Computed values

* an adatom of Na on free-standing monolayer 2H-WS2: hybrid DFT (HSE06) (remark: depends on the cell's size; not checked against measurements) neutral defect formation energy referenced to bcc Na 0.25 eV
* Co adatom on free-standing monolayer 2H-MoTe₂: rev-vdW-DF2 (remark: the same atoms are lower as another defect; not checked against measurements) E_f (q = 0) vs. hcp Co 2.80 eV
* Ru on Mo's site in free-standing monolayer 2H-MoSe2: hybrid DFT (HSE06) (remark: a hybrid suits the metal reservoir poorly; a lower bound, as the guest's own compounds aren't counted; not checked against measurements) E_f(q = 0), Mo-rich, μ_Ru = μ(hcp Ru) 2.10 eV, E_f(q = 0), Se-rich, μ_Ru = μ(hcp Ru) -0.21 eV
* P_Se point defect in suspended monolayer 2H-WSe₂: hybrid DFT (HSE06) (remark: a lower bound, as the guest's own compounds aren't counted; not checked against measurements) formation energy for q = 0, W-rich, with μ_P set by black P 0.60 eV, formation energy for q = 0, Se-rich, with μ_P set by black P 1.58 eV
* Cu on N's site in free-standing monolayer h-BN: rev-vdW-DF2 (remark: a lower bound, as the guest's own compounds aren't counted; not checked against measurements) defect formation energy in the neutral charge state, B-rich limit, bulk fcc Cu as the Cu reservoir 5.88 eV, defect formation energy in the neutral charge state, N-rich limit, bulk fcc Cu as the Cu reservoir 8.43 eV
* Li adsorbed on free-standing monolayer 1T-SnS₂: rev-vdW-DF2 (remark: depends on the cell's size; not checked against measurements) neutral defect formation energy referenced to bcc Li -1.41 eV
* an adatom of Mo on free-standing monolayer 2H-MoS2: hybrid DFT (HSE06) (remark: the same atoms are lower as another defect; not checked against measurements) neutral defect formation energy referenced to bcc Mo 4.63 eV, neutral defect formation energy (Mo-rich) 4.63 eV, neutral defect formation energy (S-rich) 7.55 eV
* Nb_Zr point defect in suspended monolayer 1T-ZrS₂: rev-vdW-DF2 (remark: not checked against measurements) formation energy when neutral (from bcc Nb and hcp Zr) 2.22 eV
* Al substituting for Ga in free-standing monolayer GaTe: rev-vdW-DF2 (remark: a lower bound, as the guest's own compounds aren't counted; not checked against measurements) defect formation energy in the neutral charge state, Ga-rich limit, bulk fcc Al as the Al reservoir -0.18 eV, defect formation energy in the neutral charge state, Te-rich limit, bulk fcc Al as the Al reservoir -0.75 eV
* Ru_Hf point defect in suspended monolayer 1T-HfS₂: rev-vdW-DF2 (remark: not checked against measurements) formation energy when neutral (from hcp Ru and hcp Hf) 5.02 eV
* atomic titanium adsorbed on a freestanding monolayer of gray arsenic: hybrid DFT (HSE06) (remark: depends on the cell's size; not checked against measurements) E_f (q = 0) vs. hcp Ti 0.97 eV
* Sb adsorbed on free-standing monolayer 1T-SnSe₂: hybrid DFT (HSE06) (remark: depends on the cell's size; not checked against measurements) formation energy for q = 0 with μ_Sb = E(bulk Sb) 1.02 eV